* Ba2LaHfO6 (space group C2/m): r2SCAN meta-GGA mean Bader charge (Ba) 1.58 e, mean Bader charge (La) 2.10 e, mean Bader charge (Hf) 2.66 e, mean Bader charge (O) -1.32 e
* Ru2PdAl3 (space group Cmmm): r2SCAN meta-GGA mean Bader charge (Ru) -2.28 e, mean Bader charge (Pd) -1.53 e, mean Bader charge (Al) 2.03 e
* Eu5Ru2O12 (space group C2/m): r2SCAN meta-GGA mean Bader charge (Eu) 2.09 e, mean Bader charge (Ru) 1.97 e, mean Bader charge (O) -1.20 e
* Sr4GeAs4 (space group P4_2/nmc): r2SCAN+rVV10 mean Bader charge (Sr) 1.43 e, mean Bader charge (Ge) 0.26 e, mean Bader charge (As) -1.49 e
* AgBi2SnS5 (space group Cmc21): r2SCAN+rVV10 mean Bader charge (Ag) 0.45 e, mean Bader charge (Bi) 1.32 e, mean Bader charge (Sn) 1.32 e, mean Bader charge (S) -0.88 e
* SrPtCu2 (space group R3m): r2SCAN meta-GGA mean Bader charge (Sr) 1.40 e, mean Bader charge (Pt) -1.19 e, mean Bader charge (Cu) -0.11 e
* AgSbCl6 (space group C2/m): r2SCAN+rVV10 mean Bader charge (Ag) 0.69 e, mean Bader charge (Sb) 2.31 e, mean Bader charge (Cl) -0.50 e
* MnCu8Ga2 (space group C2/m): r2SCAN meta-GGA mean Bader charge (Mn) 0.70 e, mean Bader charge (Cu) -0.14 e, mean Bader charge (Ga) 0.19 e
* Cu3Cr4Te8 (space group Imm2): r2SCAN meta-GGA mean Bader charge (Cu) 0.20 e, mean Bader charge (Cr) 1.00 e, mean Bader charge (Te) -0.58 e
* TlPbYF6 (space group P4_2nm): r2SCAN meta-GGA mean Bader charge (Tl) 0.89 e, mean Bader charge (Pb) 1.63 e, mean Bader charge (Y) 2.39 e, mean Bader charge (F) -0.82 e
* Ca2Pt2Si (space group C2/c): r2SCAN meta-GGA mean Bader charge (Ca) 1.39 e, mean Bader charge (Pt) -1.57 e, mean Bader charge (Si) 0.36 e
* Ca3NbO6 (space group P21/c): r2SCAN meta-GGA mean Bader charge (Ca) 1.59 e, mean Bader charge (Nb) 2.86 e, mean Bader charge (O) -1.27 e
* La5Sn3Br (space group P63/mcm): r2SCAN meta-GGA mean Bader charge (La) 1.30 e, mean Bader charge (Sn) -1.87 e, mean Bader charge (Br) -0.86 e
* La2CrB10 (space group Pbam): r2SCAN meta-GGA mean Bader charge (La) 1.72 e, mean Bader charge (Cr) 0.85 e, mean Bader charge (B) -0.43 e
* Ni2RhZn (space group Cmmm): r2SCAN meta-GGA mean Bader charge (Ni) 0.00 e, mean Bader charge (Rh) -0.36 e, mean Bader charge (Zn) 0.36 e
* Tl2InCrCl6 (space group R-3): r2SCAN+U+rVV10 mean Bader charge (Tl) 0.77 e, mean Bader charge (In) 0.86 e, mean Bader charge (Cr) 1.64 e, mean Bader charge (Cl) -0.67 e
* ordered MoSe1.5S0.5 (space group P3m1): r2SCAN+rVV10 mean Bader charge (Mo) 1.12 e, mean Bader charge (Se) -0.52 e, mean Bader charge (S) -0.70 e
* C18H16Cl2 (space group P-1): r2SCAN+rVV10 mean Bader charge (C) -0.02 e, mean Bader charge (H) 0.05 e, mean Bader charge (Cl) -0.26 e
* La(OH)Se (space group P2_1/m): r2SCAN meta-GGA mean Bader charge (La) 2.03 e, mean Bader charge (O) -1.33 e, mean Bader charge (H) 0.58 e, mean Bader charge (Se) -1.28 e
* ordered Na1.5Li1.5VF6 (space group R-3c): r2SCAN+U mean Bader charge (Na) 0.91 e, mean Bader charge (Li) 0.91 e, mean Bader charge (V) 2.12 e, mean Bader charge (F) -0.81 e
* TaFe2Pd (space group P4/mmm): r2SCAN meta-GGA mean Bader charge (Ta) 1.15 e, mean Bader charge (Fe) -0.07 e, mean Bader charge (Pd) -1.00 e
* Au2InGe (space group R-3m): r2SCAN meta-GGA mean Bader charge (Au) -0.65 e, mean Bader charge (In) 0.80 e, mean Bader charge (Ge) 0.50 e
* Nb4Rh5Zn (space group P4/mmm): r2SCAN meta-GGA mean Bader charge (Nb) 1.07 e, mean Bader charge (Rh) -0.94 e, mean Bader charge (Zn) 0.39 e
* ScCoGa5 (space group P4/mmm): r2SCAN meta-GGA mean Bader charge (Sc) 1.43 e, mean Bader charge (Co) -0.59 e, mean Bader charge (Ga) -0.17 e
* Ba2AuSn (space group P4/mmm): r2SCAN meta-GGA mean Bader charge (Ba) 1.21 e, mean Bader charge (Au) -1.15 e, mean Bader charge (Sn) -1.26 e
* Pd6Ag5Bi (space group Immm): r2SCAN meta-GGA mean Bader charge (Pd) -0.19 e, mean Bader charge (Ag) 0.10 e, mean Bader charge (Bi) 0.65 e
* Rh3PtSn (space group P-1): r2SCAN meta-GGA mean Bader charge (Rh) -0.16 e, mean Bader charge (Pt) -0.43 e, mean Bader charge (Sn) 0.91 e
* CdInBr2F (space group P2_1/m): r2SCAN+rVV10 mean Bader charge (Cd) 1.14 e, mean Bader charge (In) 0.85 e, mean Bader charge (Br) -0.58 e, mean Bader charge (F) -0.83 e
* C11H12O3 (space group C2): r2SCAN+rVV10 mean Bader charge (C) 0.26 e, mean Bader charge (H) 0.06 e, mean Bader charge (O) -1.18 e
* Ca3MgGa (space group Pm-3m): r2SCAN meta-GGA mean Bader charge (Ca) 1.19 e, mean Bader charge (Mg) -1.24 e, mean Bader charge (Ga) -2.34 e
* Ca2PdSi2 (space group P4/mbm): r2SCAN meta-GGA mean Bader charge (Ca) 1.32 e, mean Bader charge (Pd) -0.96 e, mean Bader charge (Si) -0.84 e
* ordered Cd0.5Zn0.5O (space group P-4m2): r2SCAN meta-GGA mean Bader charge (Cd) 1.19 e, mean Bader charge (Zn) 1.28 e, mean Bader charge (O) -1.23 e